DFT-r2SCAN run on hexagonal diamond Si finished: lattice parameter a = 3.832 Å, lattice constant c = 6.331 Å [measured: a = 3.8, c = 6.28 Å (δ, hP4, metastable, decompressed from β-Si)]
DFT-r2SCAN run on CuYSb₂ (space group P4/nmm, tetragonal), (100)-oriented surface, 6.4 Å film finished: mean distance to the closest neighbouring atom = 2.786 Å, z_max − z_min of the slab's atomic positions = 4.956 Å, minimum interatomic distance = 2.503 Å
SCAN+rVV10 run on CdSiN2 (space group Pna21), (010) surface, 13.3 Å film (remark: doubtful: it includes the strain energy of another functional's geometry) finished: γ_surf = 2.1 J/m2
PBEsol+SOC run on hexagonal La₂O₃, titanium-on-lanthanum substitution, 1 in 18 finished: net spin magnetic moment per cell = 0.986 Bohr magnetons, maximum site-projected spin moment = 0.564 Bohr magnetons, largest magnitude of the atomic orbital moment μL = 0.078 Bohr magnetons